Within DFT-HSE06, interstitial H in HfZrO4 (Cmmm) (remark: this charge state isn't settled) is found to have a distance from the H atom to its nearest neighbour, Hf (charge -2) of 1.95 Å.